Simulation summary

Task: estimate the optB88-vdW//rev-vdW-DF2 result for *CCCHO → *CCCO + *H over Ru(10-15) (remark: the same calculation in rev-vdW-DF2 missed its lab check).
Answer: activation barrier from the adsorbed reactant 0.60 eV

Task: estimate the optB88-vdW//rev-vdW-DF2 result for *HCO → *CH + *O over Mo(111) (remark: the same calculation in rev-vdW-DF2 missed its lab check).
Answer: activation barrier from the adsorbed reactant 0.43 eV

Task: estimate the rev-vdW-DF2 result for CH3OH* → CH2OH* + H* on Rh(111) already carrying 3.0 × 10¹⁴ CH2CHCH2/cm² (1.01 nm² of surface per periodic cell) (remark: this method missed its lab check on clean surfaces' barriers).
Answer: activation barrier from the adsorbed reactant 0.70 eV and reverse activation barrier from the separately adsorbed products 0.77 eV

Task: estimate the optB88-vdW//rev-vdW-DF2 result for the surface reaction cyclo[CH2CH2CH2CHCHCH](ads) → chd(ads) + H(ads) on Ir(211) (chd: 1,3-cyclohexadiene) (remark: the same calculation in rev-vdW-DF2 missed its lab check).
Answer: activation barrier from the adsorbed reactant 0.47 eV

Q: What does RPBE//rev-vdW-DF2 give for CH2NH2* → CH2NH* + H* on the Si-terminated TaSi2(10-12) surface?
A: The activation barrier from the adsorbed reactant is 1.33 eV.

Task: estimate the optB88-vdW//rev-vdW-DF2 result for the reaction CHNH* → CH* + NH* on Si-terminated tetragonal WSi2(112) (remark: the same calculation in rev-vdW-DF2 missed its lab check; the surface itself rearranges).
Answer: activation barrier from the adsorbed reactant 0.85 eV

Q: What does optB88-vdW//rev-vdW-DF2 give for the reaction CH3CH(CH2)NCHCHNCH(CH3)CH3(a) → CH3CH(CH3)NCHCHNC(CH2)CH3(a) + H(a) on δ-Ni2Si(100), Ni termination, b < a < c axis convention (remark: the same calculation in rev-vdW-DF2 missed its lab check)?
A: The activation barrier from the adsorbed reactant is 0.88 eV.

Task: estimate the RPBE//rev-vdW-DF2 result for AlH2(CH3O)* → AlH(CH3O)* + H* on the Al-terminated Al3Ta(110) surface (remark: the top lies below the separated reactants or products).
Answer: activation barrier from the adsorbed reactant 0.47 eV and energy of the transition state relative to the gas-phase reactant -1.37 eV

Q: What does r2SCAN+rVV10//rev-vdW-DF2 give for the reaction Mo(C6H6)2* → Mo(cyclo[CCHCHCHCHCH])(C6H6)* + H* on Si-terminated hexagonal MoSi2(10-11) (remark: the same calculation in rev-vdW-DF2 missed its lab check)?
A: The activation barrier from the adsorbed reactant is 1.23 eV and the energy of the transition state relative to the gas-phase reactant is -0.17 eV.

Q: What does r2SCAN+rVV10//rev-vdW-DF2 give for the surface dissociation step CH2CH* + * → CH2C* + H* on Al/Ir-terminated IrAl(110) (remark: the same calculation in rev-vdW-DF2 missed its lab check)?
A: The activation barrier from the adsorbed reactant is 0.55 eV.

Q: What does r2SCAN+rVV10//rev-vdW-DF2 give for the reaction Ni(dmap)* → Ni(CH3N(CH3)CH2C(CH3)O)* + H* on Ni/Si-terminated NiSi(111) (dmap: 1-dimethylamino-2-propoxide) (remark: the same calculation in rev-vdW-DF2 missed its lab check; the barrier may be too low, as DFT didn't follow the whole path)?
A: The activation barrier from the adsorbed reactant is 1.94 eV.

Task: estimate the optB88-vdW//rev-vdW-DF2 result for the reaction (MeCp)* → cyclo[C(CH2)CHCHCHCH]* + H* on Pt(111) (remark: the same calculation in rev-vdW-DF2 missed its lab check).
Answer: activation barrier from the adsorbed reactant 0.86 eV